DFT results

| crystal | space group | case | method | remark | result |
|---|---|---|---|---|---|
| an extra F atom in amorphous Ti37Al27C36 | - | mean over cells, no tunneling | RPBE + harmonic transition-state theory on rescaled r²SCAN geometries and vibrations | not checked against measurements; a site's energy may be too low, if the glass itself settled; a cell of the glass isn't fully settled; the settled glass's own saddles weren't calculated, which makes the barrier unsure; a most stable site has a host atom moved to another place, and a lower one may have been missed; the glass itself settled at a site, which makes this unsure; for H in metallic glasses such barriers are mostly above the measured ones; a learned potential made the glass; may be off by several orders of magnitude | decimal logarithm of diffusivity D in m²·s⁻¹ at T = 25 °C -30.9; decimal logarithm of diffusivity D in m²·s⁻¹ at T = 100 °C -26.1 |
| rhombohedral ZnInGaO$_4$ | R3m | Ta substitutional on Ga, ordered model, q = +2, n$_{def}$ = 1×10²⁰ cm⁻³, without phonon-carrier scattering | r²SCAN + T-matrix and Boltzmann transport | this method missed its lab check on dopants that give free carriers; the real, disordered material conducts heat much less well | average mass-only phonon-defect scattering rate at 1.5 THz 1.9 ns⁻¹ |
| (0001) surface of β-Si$_3$N$_4$ bearing 6.0 NH$_2$ and 6.0 NH per square nanometer | - | band of the antisymmetric Si-N stretch of N bonded to Hf and two Si (one mode per cell) at the reacting site before the step N-H* + N-HfCl3* → (N)2HfCl2* + HCl (earlier: HfCl4 binds at N-H and loses Cl as HCl), simulation cell of 1.5 nm² | rev-vdW-DF2 | not checked against measurements | IR intensity per cell with the field normal to the surface 55 km/mol |
| amorphous SiO2 with 4.1 OH per nm² | - | band of the O-H stretch of OH bonded to Si (2 modes per cell) at the reacting site before the step O-H* + SiMe3(NEt2) → O-SiMe2(NEt2)* + CH4, 1.5 nm² cell | r²SCAN+rVV10 | such values missed their lab check in r2SCAN+rVV10; one small patch, and a learned potential made the glass | intensity-weighted mean harmonic frequency 3843 cm-1; Morse-corrected vibrational frequency 3657 cm-1; harmonic frequency with H replaced by D 2799 cm-1 |
| conversion of surface-bound CH$_3$OH to surface-bound CH$_2$OH and one H adatom on Mo(110) with acac preadsorbed at an areal density of 2.3 nm⁻² | - | 1.75 nm² cell, acac: acetylacetonate | harmonic transition-state theory on optB88-vdW//rev-vdW-DF2 | the same calculation in rev-vdW-DF2 missed its lab check on clean surfaces' barriers; the layer has a lower arrangement that the search missed; the barrier may be too high, as the path starts above the reactants' lowest state | 200 °C forward rate constant, log10(k/s⁻¹) 1.1; 300 °C forward rate constant, log10(k/s⁻¹) 3.1; 400 °C forward rate constant, log10(k/s⁻¹) 4.6; log10 of the reverse rate constant in s⁻¹ at 300 °C, per site at unit coverages 3.6 |
| CH$_3$CH$_2$CH$_2$N(CH$_3$)CH$_3$* dissociating to CH$_3$CHCH$_2$N(CH$_3$)CH$_3$* + H* on Al/Cu-terminated θ-CuAl$_2$(101) | - | - | harmonic transition-state theory on r²SCAN+rVV10//rev-vdW-DF2 | the same calculation in rev-vdW-DF2 missed its lab check on barriers | 200 °C forward rate constant, log10(k/s⁻¹) -1.7; 300 °C forward rate constant, log10(k/s⁻¹) 0.7; 400 °C forward rate constant, log10(k/s⁻¹) 2.5; log10 of the reverse rate constant in s⁻¹ at 300 °C, per site at unit coverages 3.8; log10 of the probability of reaction per surface impingement from the gas at 300 °C -5.5 |
| Ruddlesden-Popper-type Sr$_5$Ti$_4$O$_{13}$ with hafnium substituting for 1 of the titanium atoms in 2 formula units | - | no residual stress, S.G. C2, a ≤ b in the ideal RP frame | LDA | the same calculation in PBEsol on the r2SCAN+rVV10 structure missed its lab check | optical dielectric constant ε$_{opt}$ (E ∥ a) 5.64; high-frequency relative permittivity ε$_∞$ in the b direction 5.64; optical-frequency dielectric constant for E ∥ c 5.49 |
| layered hexagonal (held flat) Al0.67Sc0.33N with Mg on 4.17% of the cation sites and Si on 4.17% of the cation sites | - | stress-free, one quasi-random Al28Sc16Si2Mg2N48 cell | GGA-PBEsol | not checked against measurements | lattice parameter a 3.444 angstrom; lattice parameter c 4.256 angstrom |